DFT results

When a polar Pca2_1 Hf₀.₅Zr₀.₅O₂(001) slab between the Ti faces of two TiN(111) electrodes shorted together (8 cation planes thick, ordered alloy, rock-salt TiN strained to fit the film, abrupt single-domain model, polarization counted from cubic fluorite, polarized from bottom to top, with one added H atom in the bottom electrode, one per 79 Å², neutral cell, planes counted from the interface that the polarization points away from) is calculated with r2SCAN+rVV10 (remark: not checked against measurements; the film became distorted at an interface), the layer-resolved density of states at EF for cation layer 7 is 0.059 per eV per cation and the layer-resolved density of states at EF for cation layer 8 is 0.32 per eV per cation.

We ran r2SCAN+rVV10 on a polar Pca2_1 HfO₂(001) slab between the Ti faces of two TiN(111) electrodes shorted together (8 cation planes thick, rock-salt TiN strained to fit the film, abrupt single-domain model, polarization counted from cubic fluorite, with 1/2 O added and 1/2 H added for each outermost cation at its top interface, polarized toward the top interface, planes counted from the interface that the polarization points away from) (remark: not checked against measurements) and found that its layer-resolved density of states at EF for cation layer 7 is 0.010 per eV per cation and its layer-resolved density of states at EF for cation layer 8 is 0.086 per eV per cation.

When a polar Pca2_1 Hf₀.₅Zr₀.₅O₂(001) slab between the Nb faces of two NbN(111) electrodes shorted together (8 cation planes thick, ordered alloy, rock-salt NbN strained to fit the film, abrupt single-domain model, polarization counted from cubic fluorite, polarized from bottom to top, with one O moved from the film's outermost layer into the electrode at the top interface, one per 79 Å², neutral cell, planes counted from the interface that the polarization points away from) is calculated with r2SCAN+rVV10 (remark: not checked against measurements; an electrode reconstructed), the layer-resolved density of states at EF for cation layer 7 is 0.026 per eV per cation and the layer-resolved density of states at EF for cation layer 8 is 0.16 per eV per cation.

We ran r2SCAN+rVV10 on a shorted capacitor of wurtzite ZnO (0001) between RuAl(110) electrodes (8 cation planes thick, CsCl-type RuAl strained to fit the film, abrupt single-domain model, planes counted from the interface that the polarization points away from) (remark: not checked against measurements; the electrode is strained by up to 6.2%; an electrode reconstructed) and found that its layer-resolved density of states at EF for cation layer 7 is 0.011 per eV per cation and its layer-resolved density of states at EF for cation layer 8 is 0.052 per eV per cation.